Calculated properties

At the r²SCAN+rVV10 level, SrMg₂Sn₂ (space group P4/nmm, no. 129) shows a crystal density of 4.49 g cm⁻³, an energy relative to the most stable decomposition products of 11 meV per atom, a cohesive energy of 3.01 eV per atom and a N(EF) of 0.22 per eV per atom.

At the r²SCAN+rVV10 level, 2H-GaS shows a crystal density of 3.93 g cm⁻³, an energy relative to the most stable decomposition products of -91 meV per atom and a cohesive energy of 3.83 eV per atom. Experimentally, it has a density of 3.86 g/cm³ (298 K).

At the r2SCAN level, CsBaRhH₆ (space group F4̄3m, no. 216) shows a crystal density of 4.29 g cm⁻³, an energy relative to the most stable decomposition products of 7 meV per atom and a cohesive energy of 2.98 eV per atom.

At the r2SCAN level, Ti₉Rh₇ (space group Cm, no. 8) shows a crystal density of 7.82 g cm⁻³, a cohesive energy of 5.73 eV per atom and a N(EF) of 0.473 per eV per atom.

According to r²SCAN+rVV10, NaP₅ (space group P2₁/m, no. 11) has a crystal density of 2.29 g cm⁻³, an energy relative to the most stable decomposition products of 44 meV per atom and a cohesive energy of 3.34 eV per atom.

At the r2SCAN level, ordered Rb₀.₅K₀.₅Br₃ (space group P2/m, no. 10) shows a crystal density of 3.37 g cm⁻³, an energy relative to the most stable decomposition products of 8 meV per atom and a cohesive energy of 2.24 eV per atom.

At the r2SCAN level, Ta2NbGaB4 (space group P3m1) shows a crystal density of 10.55 g cm⁻³, an energy relative to the most stable decomposition products of 50 meV per atom, a cohesive energy of 6.93 eV per atom and a N(EF) of 0.32 per eV per atom.

At the r2SCAN level, Si₁₂O₂₃ (space group P2₁, no. 4) shows a crystal density of 2.34 g cm⁻³, an energy relative to the most stable decomposition products of 39 meV per atom and a cohesive energy of 6.41 eV per atom.

According to r2SCAN, CsYP₂O₇ (space group P2₁/c, no. 14) has a crystal density of 3.55 g cm⁻³, an energy relative to the most stable decomposition products of -8 meV per atom and a cohesive energy of 5.78 eV per atom.

According to r2SCAN, RuCu2Be3 (space group P4/mmm) has a crystal density of 7.07 g cm⁻³, a cohesive energy of 4.39 eV per atom and a N(EF) of 0.44 per eV per atom.

At the optB86b-vdW level, NH₃F (space group R3̄m, no. 166) shows a crystal density of 1.47 g cm⁻³ and an energy relative to the most stable decomposition products of 117 meV per atom.

At the r2SCAN level, corundum-type Co₂O₃ shows a crystal density of 6.54 g cm⁻³, an energy relative to the most stable decomposition products of -39 meV per atom and a cohesive energy of 4.92 eV per atom. As measured, Co2O3 (phase not stated) has a density of 5.1 g/cm³.

According to PBEsol, ZrRuB₃ (space group Cmcm, no. 63) has a crystal density of 7.60 g cm⁻³ and a N(EF) of 0.29 per eV per atom.

At the r2SCAN level, Na₃PO₄ (space group Pnma, no. 62) shows a crystal density of 2.80 g cm⁻³, an energy relative to the most stable decomposition products of 27 meV per atom and a cohesive energy of 4.59 eV per atom. In the lab, Na3PO4 (P-421c) shows a cohesive energy of 3550.7 kJ/mol (298 K).

According to r²SCAN+rVV10, CuGaBr₄ (space group P4̄2c, no. 112) has a crystal density of 4.49 g cm⁻³, an energy relative to the most stable decomposition products of -27 meV per atom and a cohesive energy of 2.94 eV per atom.

According to r²SCAN+D4, TeCl₂F₂ (space group P3̄, no. 147) has a crystal density of 3.28 g cm⁻³ and an energy relative to the most stable decomposition products of 86 meV per atom.